rhombohedral PtRu in R-3m, neutral ruthenium vacancy defect, 32-atom cell / r²SCAN / mean outward relaxation of the nearest neighbours around the defect -0.003 Å / maximum atomic displacement in the host lattice 0.044 Å
MgCdZn2Se4 in Pmm2, neutral Se vacancy (next to 2 Cd and 2 Zn), 32-atom cell / HSE06 / mean outward relaxation of the nearest neighbours around the defect -0.136 Å / maximum atomic displacement in the host lattice 0.697 Å